Simulation summary

Within r2SCAN+D4, ordered In₀.₇₅Ga₀.₂₅As₀.₅Sb₀.₅ in Pmm2, no. 25 (remark: doubtful: it includes the strain energy of another functional's geometry) is found to have a formation energy of -0.27 eV per atom.

Ti₃GaC in Pm3̄m, no. 221 was studied in vdW-DF, where its formation energy equals -0.65 eV per atom.

C₆H₂F₄O₂ in P2₁/c, no. 14 was studied in SCAN+rVV10, where its calculated band gap equals 3.28 eV.

Rb3NaAu2P2 in Pm was studied in r2SCANh, where its calculated band gap equals 1.45 eV.

TlGaF6 in R-3 was studied in DFT (PBEsol), where its electron effective mass equals 0.55 electron masses.

IrCo3 in Imm2 (+1.6% biaxial strain in the (001) plane) was studied in r2SCAN meta-GGA, where its density of states within about 0.2 eV of the Fermi level equals 0.865 states/eV per atom, its mean Fermi velocity equals 3.309 10⁵ m/s, its spin polarisation near the Fermi level equals -42.66 % and its largest spin moment on one atom equals 1.906 μB.

Within r2SCAN meta-GGA, hcp copper (remark: without LO-TO splitting) is found to have a highest zone-center phonon of 255 cm⁻¹.

Within DFT (PBEsol), Cu2HgSiSe2Te2 in Ama2 is found to have a volume of 24.8 Å³ per atom.

C2H6Cl5TaS in Cmc21 was studied in HSE06+D3(BJ), where its calculated smallest direct gap equals 3.575 eV and its hole mass (harmonic mean over directions) equals 5.623 m_e.

NbW₃S₄Se₄ in Imm2, no. 44 (+2% uniaxial deformation along [001]) was studied in rVV10, where its calculated band gap equals 0.00 eV.

Within r2SCAN meta-GGA, K₂HfHF₅ in Amm2, no. 38 (pressure: 16 GPa) is found to have a volume of 11.1 Å³ per atom.

RbTlCu₂H₄ in F4̄3m, no. 216 was studied in r2SCAN meta-GGA, where its formation energy equals 0.03 eV per atom.

YScCu₂Te₄ in P2/m, no. 10 was studied in r2SCAN meta-GGA, where its onset of strong absorption (10 per μm) equals 1.476 eV, its reflectance at 589 nm equals 38.47 %, its refractive index at 589 nm equals 3.517, its extinction coefficient at 589 nm equals 1.569, its refractive index at 193 nm equals 1.808 and its extinction coefficient at 193 nm equals 1.928.

HfMoSi in P-62m was studied in optPBE-vdW, where its density of states within about 0.2 eV of the Fermi level equals 1.063 states/eV per atom.

Within r2SCAN meta-GGA, ordered Hg₀.₂Zn₀.₈S₀.₂Se₀.₈ in R3m, no. 160 is found to have a calculated band gap of 0.68 eV.

NiRh₇Pd₂ in C2, no. 5 (+1.6% isotropic strain within the (001) plane) was studied in r2SCAN meta-GGA, where its calculated band gap equals 0.00 eV.